crystal & space group & theory & remark & result \\
\hline
SrFeRuO₆ & P312 & r²SCAN & - & GH 47.29 GPa; VRH Young's modulus 124.4 GPa; max. atomic spin moment ms 2.598 μB; enthalpy of mixing ΔH_mix from the P3̄1m end members SrRu₂O₆ and SrFe₂O₆ -13.22 meV per atom; Poisson's ratio from the Hill-averaged bulk and shear moduli 0.316; vL (polycrystal) 6.068 km s⁻¹ \\
NiGeP3 & Cc & PET-OMat-S (machine-learned potential) & - & GH 53.59 GPa; VRH Young's modulus 135.8 GPa; Poisson's ratio from the Hill-averaged bulk and shear moduli 0.267; vL (polycrystal) 6.077 km s⁻¹; polycrystalline transverse sound velocity 3.424 km s⁻¹; Debye temperature from elastic constants 447.3 K \\
AuCoS₂ & P6₃/mmc & PBEsol & - & GH 45.90 GPa; VRH Young's modulus 122.8 GPa; elastic stiffness constant C11 174.0 GPa; elastic stiffness constant C12 68.28 GPa; elastic stiffness constant C13 88.36 GPa \\
LiCu₂TaS₄ & P4̄2m & SevenNet-0 (machine-learned potential) & - & GH 11.91 GPa; VRH Young's modulus 30.55 GPa; elastic stiffness constant C11 60.66 GPa; elastic stiffness constant C12 16.64 GPa; elastic stiffness constant C13 8.10 GPa; elastic stiffness constant C33 34.46 GPa \\
Na2AgPO4 & I-42m & SevenNet-0 (machine-learned potential) & - & GH 18.17 GPa; VRH Young's modulus 49.11 GPa; elastic stiffness constant C11 85.74 GPa; elastic stiffness constant C12 48.86 GPa; elastic stiffness constant C13 40.94 GPa; elastic stiffness constant C33 68.24 GPa \\
ZrTa₅C₆ & Cmmm & PET-MAD-S 1.6 (machine-learned potential) & - & GH 147.9 GPa; VRH Young's modulus 369.9 GPa; Poisson's ratio from the Hill-averaged bulk and shear moduli 0.251; vL (polycrystal) 5.856 km s⁻¹; polycrystalline transverse sound velocity 3.378 km s⁻¹; Debye temperature from elastic constants 496.1 K \\
Ag2In2TeSe3 & C2 & PBEsol & - & GH 14.27 GPa; VRH Young's modulus 39.15 GPa; highest Γ-point phonon frequency of the simulation cell 200.0 cm-1; enthalpy of mixing ΔH_mix from the I4̄2d end members AgInTe₂ and AgInSe₂ 6.218 meV per atom; Poisson's ratio from the Hill-averaged bulk and shear moduli 0.372; vL (polycrystal) 3.454 km s⁻¹ \\
MnP-type PdSi & - & MACE-MPA-0 (machine-learned potential) & - & GH 60.49 GPa; VRH Young's modulus 159.3 GPa; Poisson's ratio from the Hill-averaged bulk and shear moduli 0.317; vL (polycrystal) 5.449 km s⁻¹; polycrystalline transverse sound velocity 2.823 km s⁻¹; Debye temperature from elastic constants 383.9 K \\
Cs₂InBr₅ & P4/mmm & PBEsol+D3 & - & GH 6.83 GPa; VRH Young's modulus 17.85 GPa; elastic stiffness constant C11 29.95 GPa; elastic stiffness constant C12 3.06 GPa; elastic stiffness constant C13 7.56 GPa; elastic stiffness constant C33 48.28 GPa \\
Mg₆TeSe₅ & C2/m & HSE12 & - & GH 42.85 GPa; VRH Young's modulus 104.9 GPa; highest Γ-point phonon frequency of the simulation cell 328.4 cm-1; enthalpy of mixing ΔH_mix from the Fm3̄m end members MgSe and MgTe 18.23 meV per atom; Poisson's ratio from the Hill-averaged bulk and shear moduli 0.225; vL (polycrystal) 5.271 km s⁻¹ \\
CaPd₂InGa & P4/nmm & PET-OMat-S (machine-learned potential) & - & GH 17.08 GPa; VRH Young's modulus 47.63 GPa; elastic stiffness constant C11 90.39 GPa; elastic stiffness constant C12 55.57 GPa; elastic stiffness constant C13 72.76 GPa; elastic stiffness constant C33 111.7 GPa \\
Co₂Ni₄Al₉ & R3 & PET-OMat-S (machine-learned potential) & - & GH 78.57 GPa; VRH Young's modulus 197.0 GPa; highest Γ-point phonon frequency of the simulation cell 391.7 cm-1; enthalpy of mixing ΔH_mix from the P3̄m1 end members Co₂Al₃ and Ni₂Al₃ -4.801 meV per atom; Poisson's ratio from the Hill-averaged bulk and shear moduli 0.254; vL (polycrystal) 7.049 km s⁻¹ \\
ordered K₀.₅Li₀.₅TaO₃ & R3 & LDA & doubtful: the cell is unstable against strain in DFT & GH 61.42 GPa; VRH Young's modulus 154.4 GPa; Poisson's ratio from the Hill-averaged bulk and shear moduli 0.257; vL (polycrystal) 5.138 km s⁻¹; polycrystalline transverse sound velocity 2.939 km s⁻¹; Debye temperature from elastic constants 427.4 K \\
ordered Zr₀.₅Hf₀.₅O₂ & I4₁/a & PBEsol & - & GH 76.01 GPa; VRH Young's modulus 202.2 GPa; elastic stiffness constant C11 487.7 GPa; elastic stiffness constant C12 132.5 GPa; elastic stiffness constant C13 67.89 GPa; elastic stiffness constant C33 324.1 GPa \\
Ti3GaC & P4/mbm & PET-OMAD-S (machine-learned potential) & doubtful & GH 80.66 GPa; VRH Young's modulus 204.7 GPa; elastic stiffness constant C11 250.1 GPa; elastic stiffness constant C12 125.5 GPa; elastic stiffness constant C13 68.14 GPa; elastic stiffness constant C33 306.4 GPa \\
Co₃Ag₂Cu₂ & R3m & EAM (force field) & - & GH 40.03 GPa; VRH Young's modulus 109.4 GPa; elastic stiffness constant C11 203.3 GPa; elastic stiffness constant C12 106.4 GPa; elastic stiffness constant C13 93.27 GPa; elastic stiffness constant C33 232.6 GPa \\